With r2SCAN, we obtain for MgCo₃Zn₂ in P6/mmm a density of 6.98 g/cm³, an energy above competing phases of 197 meV/atom, a cohesive energy of 3.02 eV/atom and a states at Fermi level of 0.55 per eV per atom.
With r2SCAN, we obtain for LaYGa₂O₆ in C2/c a density of 5.38 g/cm³ and a cohesive energy of 5.97 eV/atom.
Calculations on Tl₂YAuS₃ in C2/c with r²SCAN+rVV10 yield a density of 7.21 g/cm³, an energy above competing phases of 57 meV/atom and a cohesive energy of 4.22 eV/atom.
Calculations on CrAg in C2/m with r2SCAN yield a density of 8.25 g/cm³, an energy above competing phases of 186 meV/atom, a cohesive energy of 2.99 eV/atom and a states at Fermi level of 0.30 per eV per atom.
With r2SCAN, we obtain for Ca₂RhGeO₆ in P2₁/c a density of 5.37 g/cm³ and a cohesive energy of 5.21 eV/atom.
Calculations on Sc₂Te₂S in Ibca with r²SCAN+rVV10 yield a density of 4.58 g/cm³, an energy above competing phases of 130 meV/atom and a cohesive energy of 4.87 eV/atom.
Calculations on FeRuO₄ in Cmmm with r2SCAN yield a density of 5.91 g/cm³, an energy above competing phases of -11 meV/atom and a cohesive energy of 5.06 eV/atom.
Calculations on Fr2KSb in Pmn21 with r²SCAN+rVV10 yield a density of 5.49 g/cm³.
Calculations on KIrO₄ in I4₁/a with r2SCAN yield a density of 4.81 g/cm³ and a cohesive energy of 4.15 eV/atom.
Calculations on Li₄TaO₄ in I4/m with r2SCAN yield a density of 4.77 g/cm³, an energy above competing phases of 105 meV/atom, a cohesive energy of 5.22 eV/atom and a states at Fermi level of 0.03 per eV per atom.
With r2SCAN, we obtain for MgMo₂O₄ in I-4m2 a density of 6.23 g/cm³, an energy above competing phases of 154 meV/atom and a cohesive energy of 5.58 eV/atom.
Calculations on Au₆AlP₃ in P-1 with r²SCAN+rVV10 yield a density of 11.74 g/cm³, an energy above competing phases of 122 meV/atom, a cohesive energy of 3.80 eV/atom and a states at Fermi level of 0.19 per eV per atom.
Calculations on Nb₃N₄ in Cmcm with r2SCAN yield a density of 6.92 g/cm³, an energy above competing phases of 16 meV/atom, a cohesive energy of 6.69 eV/atom and a states at Fermi level of 0.22 per eV per atom.
With r²SCAN+rVV10, we obtain for SiSe₃ in Cmcm a density of 4.28 g/cm³, an energy above competing phases of 115 meV/atom, a cohesive energy of 3.49 eV/atom and a states at Fermi level of 0.15 per eV per atom.
Calculations on Ag₂InAlO₄ in Pbcn with r2SCAN yield a density of 6.87 g/cm³.
Calculations on HfGe₂N₄ in C2/m with r2SCAN yield a density of 7.36 g/cm³, an energy above competing phases of 49 meV/atom and a cohesive energy of 5.44 eV/atom.
With r²SCAN+rVV10, we obtain for B-V₂O₅ in C2/c a density of 4.29 g/cm³, an energy above competing phases of 25 meV/atom and a cohesive energy of 5.93 eV/atom. In experiments on V2O5 (Pmmn), the cohesive energy is 5.68 eV per atom (atomization enthalpy at 298 K, from measured heats, thermochemical cycle). In experiments on V2O5 (orthorhombic, Pmmn), the density is 3.35 g/cm³ (theoretical density).
Calculations on GeV₂O₇ in P2₁/c with r²SCAN+rVV10 yield a density of 4.88 g/cm³, an energy above competing phases of 19 meV/atom and a cohesive energy of 5.69 eV/atom.
With r2SCAN, we obtain for Ca₂HfOS₃ in Pnnm (non-spin-polarized) a density of 3.99 g/cm³ and a cohesive energy of 5.58 eV/atom.
Calculations on chalcopyrite ZnSnSb₂ with r²SCAN+rVV10 yield a density of 5.72 g/cm³, an energy above competing phases of -41 meV/atom and a cohesive energy of 2.77 eV/atom. As measured, it has a density of 5.752 g/cm³ (chalcopyrite, X-ray).
With r2SCAN, we obtain for NiMnO2 in P3m1 a density of 5.63 g/cm³, an energy above competing phases of 168 meV/atom and a cohesive energy of 4.83 eV/atom.
Calculations on Pb₂SbI in R-3m with r²SCAN+rVV10 yield a density of 7.74 g/cm³ and a cohesive energy of 2.94 eV/atom.
Calculations on KAg(NO₃)F in Imm2 with r2SCAN yield a density of 3.62 g/cm³ and a cohesive energy of 3.62 eV/atom.
Calculations on Sr₃O₂ in Pmmn with r2SCAN yield a density of 4.09 g/cm³, an energy above competing phases of 48 meV/atom, a cohesive energy of 4.55 eV/atom and a states at Fermi level of 0.24 per eV per atom.
Calculations on FeNbO₂F₄ in C2/c with r²SCAN+U+rVV10 yield a density of 4.08 g/cm³ and an energy above competing phases of 7 meV/atom.
With r2SCAN, we obtain for Y2Sc3Ni3 in Pbcm a density of 4.99 g/cm³, an energy above competing phases of 22 meV/atom, a cohesive energy of 4.61 eV/atom and a states at Fermi level of 0.77 per eV per atom.
Calculations on Mn₃Co₂Ge₅ in P2₁/m with r2SCAN yield a density of 6.70 g/cm³, an energy above competing phases of 75 meV/atom, a cohesive energy of 3.95 eV/atom and a states at Fermi level of 0.24 per eV per atom.
With r²SCAN+rVV10, we obtain for Co₂Sc₂Se₅ in Cmc2₁ a density of 4.92 g/cm³, an energy above competing phases of 70 meV/atom and a cohesive energy of 4.71 eV/atom.
Calculations on SrScSiBO₆ in P2₁/c with r2SCAN yield a density of 4.05 g/cm³, an energy above competing phases of 55 meV/atom and a cohesive energy of 6.57 eV/atom.
Calculations on SiTeO₅ in P2₁ with r²SCAN+rVV10 yield a density of 4.71 g/cm³, an energy above competing phases of 9 meV/atom and a cohesive energy of 4.96 eV/atom.
With PBEsol, we obtain for Ca₂Fe₃RhAs₄ in P4₂/mcm a density of 6.67 g/cm³, an energy above competing phases of -16 meV/atom and a states at Fermi level of 0.46 per eV per atom.
Calculations on Th₂AsS in R-3m with r2SCAN yield a density of 9.38 g/cm³, an energy above competing phases of 1 meV/atom, a cohesive energy of 6.25 eV/atom and a states at Fermi level of 0.65 per eV per atom.